{"compound": "CsAgScCl5", "space_group": "C2/c", "method": "r2SCAN + spin-orbit coupling", "r2SCAN Eg w/ SOC [eV]": 2.95}